Calculated properties

compound, symmetry, case, theory, remark, result
Cd4MnTe5, I-4, "neutral Cd-on-Te antisite (next to 4 Cd), 30-atom cell", DFT-PBE, "doubtful: the moment doesn't fit the electron count, so bands are partly filled on this k-mesh", net spin moment of the cell 13.25 μB; largest spin moment on one atom 4.001 μB
perovskite potassium nickel trifluoride, Pm-3m, "Cd_Ni defect, 1 of 6 replaced", DFT-PBEsol, -, net spin moment of the cell 1.998 μB; largest spin moment on one atom 1.615 μB
lithium niobate, C2/m, "Co_Li defect, 1 of 6 replaced", DFT-PBEsol, -, net spin moment of the cell 2 μB; largest spin moment on one atom 2.031 μB
InGa3Te2Se2, P3m1, "As substituting for Se (site 1 of 2), 25% As", PBE+D3, doubtful, net spin moment of the cell 0.000 μB; largest spin moment on one atom 0.000 μB
ordered CdS0.75Se0.25, R3m, "N_S defect (site 3 of 3), 1 of 12 replaced", DFT-r2SCAN, doubtful, net spin moment of the cell 0.490 μB; largest spin moment on one atom 0.119 μB
tetracalcium trialuminate, I-43m, "N_O defect (3-fold site), x_N = 3.85%", DFT-PBE, -, net spin moment of the cell 1 μB; largest spin moment on one atom 0.539 μB
m-zirconia, -, "neutral V_Zr defect, 24 atoms/cell", DFT-PBE, "doubtful: the moment doesn't fit the electron count, so bands are partly filled on this k-mesh", net spin moment of the cell 2.335 μB; largest spin moment on one atom 0.715 μB
Zn3InGaO6, R3m, "Cd substituting for In, 1 in 4", revPBE+D3(BJ), doubtful, net spin moment of the cell 0.000 μB; largest spin moment on one atom 0.000 μB
wurtzite cadmium sulfide, P63mc, "Sb_S defect, 1 of 18 replaced", RPBE, -, net spin moment of the cell 1 μB; largest spin moment on one atom 0.468 μB
Ge4P2BrCl, -, "C_P defect (site 1 of 2) in a sheet, x_C = 12.5%", DFT-PBE, doubtful, net spin moment of the cell 0.299 μB; largest spin moment on one atom 0.035 μB
B2 potassium chloride, -, "S_Cl defect, 1 of 16 replaced", DFT (LDA), -, net spin moment of the cell 1 μB
GaAlO3, R32, "neutral V_Ga defect, 40 atoms/cell", DFT-PBE, -, net spin moment of the cell 3 μB; largest spin moment on one atom 0.417 μB
ordered Mg0.8Zn0.2O, C2/m, "Li_Mg defect (site 1 of 2), x_Li = 8.33%", PBE+D3(BJ), "doubtful: the moment doesn't fit the electron count, so bands are partly filled on this k-mesh", net spin moment of the cell 0.894 μB; largest spin moment on one atom 0.108 μB
CuNiS2, P3m1, "Mn_Ni defect (site 3 of 3), 1 of 9 replaced", DFT-PBEsol, doubtful, net spin moment of the cell 1.75 μB
CaZnO2, P3m1, "Cl substituting for O (site 6 of 6), 4.17% Cl", DFT (LDA), doubtful, net spin moment of the cell 0.000 μB; largest spin moment on one atom 0.000 μB
lanthanum oxyiodide, P4/nmm, "neutral V_I defect, 24 atoms/cell", PBE+D3(BJ), -, net spin moment of the cell 0.998 μB; largest spin moment on one atom 0.053 μB
WSSe, P-6m2, "neutral V_W defect (next to 6 S), 24 atoms/cell", DFT-r2SCAN, "doubtful: the moment doesn't fit the electron count, so bands are partly filled on this k-mesh", net spin moment of the cell 1.876 μB; largest spin moment on one atom 0.164 μB
ordered Si0.5Ge0.5C, P-4m2, "B_C defect (next to 4 Si), 1 of 16 replaced", DFT-PBEsol, doubtful, net spin moment of the cell 0.256 μB; largest spin moment on one atom 0.056 μB
rubidium tetrafluoromanganate(II), Fmmm, "Al_Mn defect, 1 of 4 replaced", DFT-PBEsol, "doubtful: the moment doesn't fit the electron count, so bands are partly filled on this k-mesh", net spin moment of the cell 4.519 μB; largest spin moment on one atom 4.486 μB
ordered Ge0.1875Si0.8125, Pm, "neutral V_Si defect (site 10 of 13), 32 atoms/cell", DFT (LDA), -, net spin moment of the cell 0.002 μB; largest spin moment on one atom 0.000 μB
boron nitride, Fmm2, "neutral H_i defect, 24 atoms/cell", DFT (LDA), "doubtful: the moment doesn't fit the electron count, so bands are partly filled on this k-mesh", net spin moment of the cell 0.565 μB; largest spin moment on one atom 0.018 μB
K2TaNbO6, P4/mmm, "neutral V_K defect, 30 atoms/cell", DFT-PBEsol, doubtful, net spin moment of the cell 0.000 μB; largest spin moment on one atom 0.000 μB
YSc3AlN5, Cm, "neutral V_Sc defect (site 3 of 3), 50 atoms/cell", DFT-r2SCAN, "doubtful: the moment doesn't fit the electron count, so bands are partly filled on this k-mesh", net spin moment of the cell 1.599 μB; largest spin moment on one atom 0.450 μB
MgCoO2, Pc, "neutral Mg_i defect, 32 atoms/cell", DFT-r2SCAN, -, net spin moment of the cell 0.000 μB; largest spin moment on one atom 2.354 μB
In4Ga3AlN8, Cm, "neutral V_N defect (site 2 of 8), 32 atoms/cell", DFT-r2SCAN, "doubtful: the moment doesn't fit the electron count, so bands are partly filled on this k-mesh", net spin moment of the cell 0.834 μB; largest spin moment on one atom 0.080 μB
Cd7S5Se2, R3m, "neutral V_Cd defect (site 4 of 7), 42 atoms/cell", DFT-PBE, "doubtful: the moment doesn't fit the electron count, so bands are partly filled on this k-mesh", net spin moment of the cell 1.538 μB; largest spin moment on one atom 0.167 μB
2H-aluminum phosphide, -, "neutral P_i defect, 36 atoms/cell", DFT-r2SCAN, doubtful, net spin moment of the cell 0.500 μB; largest spin moment on one atom 0.079 μB
AlBN2, Cm, "Cd substituting for Al, 12.5% Cd", vdW-DF2, "doubtful: a missing or small moment may come from starting with too little spin, or none", net spin moment of the cell 0.000 μB; largest spin moment on one atom 0.000 μB
Ba2ZrTiO6, Fm-3m, "neutral V_Ti defect, 40 atoms/cell", mBJ, "doubtful: the moment doesn't fit the electron count, so bands are partly filled on this k-mesh", net spin moment of the cell 3.354 μB; largest spin moment on one atom 0.505 μB
HfSSe, -, "Bi substituting for Hf in a sheet, 14.3% Bi", HSEsol, doubtful, net spin moment of the cell 0.000 μB; largest spin moment on one atom 0.000 μB
RbScO2, P63/mmc, "Ca substituting for Sc, under -4.5% of biaxial strain in the (0001) plane, 12.5% Ca", DFT (LDA), doubtful, net spin moment of the cell 0.000 μB; largest spin moment on one atom 0.000 μB
Al4Ga2Te3Se3, -, "Pb_Ga defect (next to 1 Al and 3 Se) in a sheet, x_Pb = 25%", DFT-PBE, "doubtful: the moment doesn't fit the electron count, so bands are partly filled on this k-mesh", net spin moment of the cell 0.667 μB; largest spin moment on one atom 0.086 μB